DFT results

## Ni2TlS2 (I4/mmm)
PBE results
formation energy: -0.33 eV/atom